{"formula": "Heusler FeCo2Ge", "sg": "Fm-3m", "case": "Pd substituting for Co, 1 in 16", "xc": "DFT (r2SCAN)", "remark": "doubtful", "N(E) within ~0.4 eV of EF [states/eV per atom]": 0.409}
{"formula": "ordered Cd₀.₅Zn₀.₅S₀.₂₅Se₀.₇₅", "sg": "P3m1, trigonal", "case": "bismuth-for-selenium substitution (next to 4 Zn), 1 out of 12", "xc": "hybrid DFT (HSE06)", "remark": "doubtful: the k-mesh, or the interpolation on it, may be too coarse", "calculated largest spacing between adjacent energy levels near the Fermi level [eV]": 0.801}
{"formula": "YCuSi", "sg": "P4/nmm, tetragonal", "case": "lead-for-silicon substitution, 1 out of 8", "xc": "MS1", "remark": "doubtful: it includes the strain energy of another functional's geometry", "substitution energy [eV]": 0.56}
{"formula": "PtCu2Al2", "sg": "P3m1", "xc": "MACE-MPA-0 (machine-learned potential)", "Voigt–Reuss–Hill shear modulus [GPa]": 53.01, "polycrystalline Young's modulus (Hill) [GPa]": 139.2, "elastic stiffness c11 [GPa]": 192.1, "elastic stiffness c12 [GPa]": 91.76, "elastic stiffness c13 [GPa]": 71.27, "elastic stiffness c33 [GPa]": 266.0}
{"formula": "AgInSn₃", "sg": "C2/m, monoclinic", "xc": "hybrid DFT (HSE06)", "remark": "doubtful: it includes the strain energy of another functional's geometry", "E_f [eV atom⁻¹]": 0.12}
{"formula": "Hf₃FeRh₂", "sg": "P4/mmm, tetragonal", "xc": "DFT (r2SCAN)", "total magnetic moment per atom [Bohr magnetons per atom]": 0.18}
{"formula": "cubic perovskite RbMnCl₃", "case": "neutral chlorine vacancy defect, 40-atom host supercell", "xc": "DD-PBE0", "calculated largest spacing between adjacent energy levels near the Fermi level [eV]": 3.947, "total magnetic moment per cell [μB]": 1, "highest spin magnetic moment among all atomic sites [μB]": 4.516}
{"formula": "MnTiF₆", "sg": "Fm-3m, cubic", "xc": "MACE-MPA-0 (machine-learned potential)", "volume [Å³ per atom]": 16.3}
{"formula": "CdZnTe2", "sg": "R3m", "case": "Cu substituting for Zn, 1 in 7", "xc": "DFT-LDA", "remark": "doubtful: it includes the strain energy of another functional's geometry", "substitution energy [eV]": 1.10}
{"formula": "MgLaCuGa₂", "sg": "I-4m2, tetragonal", "case": "(100) face, 6.4 Å thick layer", "xc": "DFT (PBEsol)", "work function Φ [eV]": 3.54}
{"formula": "Nb₈Ru", "case": "(101)-oriented film, film thickness ~9 Å, {310}-oriented with respect to the parent cubic axes, Zr in place of the outermost Nb", "xc": "DFT (PBEsol)", "mean nearest-neighbour (NN) spacing [Å]": 2.713, "geometric thickness (center to center of the outermost atoms) [Å]": 8.255, "nearest-neighbour separation between a substitutional atom and the host film [Å]": 2.659}
{"formula": "Hf₂Zr₅C₃N₄", "sg": "Cm, monoclinic", "case": "neutral carbon on the nitrogen site (site 3 of 4), 42-atom supercell, elemental reference states", "xc": "DFT (r2SCAN)", "formation energy E_f [eV]": 1.40}
{"formula": "AgGaO₂", "sg": "Pna2₁, orthorhombic", "case": "(010) face, 10.6 Å thick layer", "xc": "hybrid DFT (HSE06)", "E_vac − E_CBM [eV]": 4.90}
{"formula": "Y₄Zn₃Al", "sg": "R-3m, rhombohedral", "case": "(10-10) face, 5.8 Å thick layer", "xc": "DFT (r2SCAN)", "surface energy γ [J/m²]": 1.28}
{"formula": "Pt₈Ni", "sg": "I4/mmm, tetragonal", "case": "(001) face, 7.7 Å thick layer", "xc": "PET-OMat-S (machine-learned potential)", "surface energy γ [J/m²]": 1.93}
{"formula": "VHf2NbC4", "sg": "P-1", "xc": "HSE12", "N(E) within ~0.4 eV of EF [states/eV per atom]": 0.286}
{"formula": "Rb₂CrCl₄", "sg": "I4/mmm, tetragonal", "case": "(100) face, 12.4 Å thick layer", "xc": "DFT (PBEsol)", "N(E) within ~0.2 eV of EF [states/eV per atom]": 0.102, "spin polarization P close to the Fermi level [%]": 100, "highest spin magnetic moment among all atomic sites [μB]": 3.573}
{"formula": "IrRhAl₄", "case": "(010)-oriented film, ca. 7 Å thick, in the ordered crystal's own setting", "xc": "DFT (PBEsol)", "work function Φ [eV]": 4.57}
{"formula": "ordered SnS₀.₇₅Se₀.₅Te₀.₇₅", "sg": "P3m1, trigonal", "xc": "HSE12", "N(E) within ~0.4 eV of EF [states/eV per atom]": 0.116}
{"formula": "Al2SSe2", "sg": "I41md", "case": "Sb substituting for S, 1 in 6", "xc": "MACE-MPA-0 (machine-learned potential)", "substitution energy [eV]": 2.25}
{"formula": "ZrAuZn₂", "sg": "F-43m, cubic", "case": "neutral zinc vacancy defect (next to 4 Zn and 4 Zr), 32-atom supercell, elemental reference states", "xc": "hybrid DFT (HSE06)", "remark": "doubtful: it includes the strain energy of another functional's geometry", "formation energy E_f [eV]": -0.06}
{"formula": "In₃Se", "sg": "R-3m, rhombohedral", "case": "(11-20) face, 3.9 Å thick layer", "xc": "PET-MAD-S 1.6 (machine-learned potential)", "surface energy γ [J/m²]": 0.35}
{"formula": "TiCoPtGa", "sg": "I-4m2, tetragonal", "case": "(100) face, 9.6 Å thick layer", "xc": "DFT (r2SCAN)", "surface energy γ [J/m²]": 2.32}
{"formula": "TaTiSi2", "case": "(11-20) film, about 7 Å thick ({110} on the underlying cubic axes), with Al for the outermost Si", "xc": "DFT (PBEsol)", "work function Φ [eV]": 3.74}
{"formula": "Hf2PdH2", "sg": "I4/mmm", "xc": "DFT (PBEsol)", "N(E) within ~0.4 eV of EF [states/eV per atom]": 0.587}
{"formula": "LiLaSn₂", "sg": "Cmcm, orthorhombic", "case": "lutetium-for-lanthanum substitution, 25% Lu-doped", "xc": "DFT (r2SCAN)", "remark": "doubtful: the cells may differ in a second way, such as a distortion that only some of them made, so their differences needn't come from the stated change", "cell length a [Å]": 4.605, "cell length b [Å]": 19.10, "cell length c [Å]": 4.500, "mean distance between the dopant and its 14 nearest neighbours [Å]": 3.497, "change in average atomic volume [%]": -2.292}
{"formula": "Pb₄SnSeTe₄", "sg": "I4mm, tetragonal", "case": "(110) face, 12.7 Å thick layer", "xc": "DFT (r2SCAN)", "IP [eV]": 4.45}
{"formula": "ordered In₀.₄Al₀.₆P", "sg": "C2, monoclinic", "case": "(100) face, 17.8 Å thick layer", "xc": "DFT (PBEsol)", "IP [eV]": 4.77}
{"formula": "SrCuO2", "sg": "Cmcm", "case": "Cd substituting for Cu, 1 in 8", "xc": "DFT (PBEsol)", "N(E) within ~0.4 eV of EF [states/eV per atom]": 0.215}
{"formula": "Mg₂CdY₃Cu₃", "sg": "Amm2, orthorhombic", "xc": "PET-MAD-S 1.6 (machine-learned potential)", "Voigt–Reuss–Hill shear modulus [GPa]": 26.42, "polycrystalline Young's modulus (Hill) [GPa]": 68.59, "max. Γ phonon freq. (computed cell) [cm-1]": 256.8, "mixing enthalpy with respect to P-62m MgYCu and P-62m CdYCu [meV atom⁻¹]": -6.422, "ν (Hill average)": 0.298, "longitudinal wave velocity of the polycrystalline aggregate [km s⁻¹]": 4.119}
{"formula": "CaGeSeO₆", "sg": "P312, trigonal", "case": "(11-20) face, 9.8 Å thick layer", "xc": "DFT-LDA", "IP [eV]": 7.32}
{"formula": "AuCu₅", "sg": "Cmmm, orthorhombic", "case": "(010) face, 11.0 Å thick layer", "xc": "hybrid DFT (HSE06)", "remark": "doubtful: it includes the strain energy of another functional's geometry", "surface energy γ [J/m²]": 1.43}